Computed values

With DFT (PBEsol), we obtain for AlCrTi<sub>4</sub>C<sub>2</sub> (P-6m2) a V/N of 13.1 Å³ per atom.

With SevenNet-l3i5 (machine-learned potential), we obtain for AgCuIn4 (P4/mmm) a V/N of 23.8 Å³ per atom.

Calculations on HfZrGa2 (I41md) with r2SCAN meta-GGA yield a V/N of 18.8 Å³ per atom.

With PET-OMat-S+D3(BJ) (machine-learned potential), we obtain for Re<sub>2</sub>SSe<sub>2</sub>Te (P-1) a V/N of 20.9 Å³ per atom.

With DFT (PBEsol), we obtain for ZrTiGe (P-62m) a V/N of 18.2 Å³ per atom.

Calculations on VNb<sub>5</sub> (C2/m) with r2SCAN meta-GGA yield a V/N of 17.3 Å³ per atom.

Calculations on CdHgGeSiP4 (I-4) with BEEF-vdW yield a V/N of 22.7 Å³ per atom.

Calculations on ScGaAlInN4 (Pm) with PET-OMat-S+D3(BJ) (machine-learned potential) yield a V/N of 12.9 Å³ per atom.

Calculations on AlFeMgO<sub>4</sub> (Imma) with PET-OMat-S (machine-learned potential) (remark: not the ground state) yield a V/N of 10.2 Å³ per atom.

With SOGGA11, we obtain for GaInSrO<sub>4</sub> (Imma) a V/N of 14.3 Å³ per atom.

Calculations on ullmannite-type IrSbSe with r2SCAN meta-GGA yield a V/N of 20.2 Å³ per atom.

With HSE06 hybrid DFT, we obtain for GaAlAuRh<sub>2</sub>MnTi<sub>2</sub> (I2<sub>1</sub>2<sub>1</sub>2<sub>1</sub>) a V/N of 14.1 Å³ per atom.